Ga2AlSb3 [I-4m2] by r²SCAN+SOC (remark: The undoped crystal's own electrons and holes change the coefficient by 10 μV/K or more up to 10¹⁹ per cm³ at 900 K, and the second set's often at heavier doping and lower temperature too. Those values hang on the gap, and on giving electrons and holes the same relaxation time. r2SCAN usually makes a gap too narrow. HSE06 gives these bands a gap of 0.96 eV) => undoped Seebeck coefficient with scattering by density of states (300 K) -1040 μV/K